Simulation summary

the gas-phase dissociative ionization e⁻ + GeCl3(NH2) → GeCl2(NH2)⁺ + Cl + 2 e⁻
functional: ωB97M-V//ωB97X-D3(BJ)
remark: not checked against measurements
thermodynamic energy threshold E_thr at 0 K: 11.52 eV

the gas-phase ion-pair formation e⁻ + W(C2Me2)(CO)4 → W(CO)4⁻ + MeC≡CMe⁺ + e⁻, C2Me2: 2-butyne
functional: r2SCAN-D4//ωB97X-D3(BJ)
remark: not checked against measurements
thermodynamic energy threshold E_thr at 0 K: 9.30 eV